formula & functional & remark & upper bound on the rate constant as log10(k/s⁻¹), 300 °C, 100 Pa N$_{2}$ \\
\hline
the gas-phase reaction Zn(N(CH3)2)(C2H5) → Zn(C2H5) + N(CH3)2 & a collision-limit estimate on r2SCAN-D4//PBE0-D3(BJ) with Lindemann falloff & not checked against measurements & -5.1 \\
gas-phase reaction Rh(CH2CHCH2)3 → Rh(CH2CHCH2)2 + CH2CHCH2 & a collision-limit estimate on ωB97M(2)//PBE0-D3(BJ) with Lindemann falloff & not checked against measurements; far from the other functionals & -3.7 \\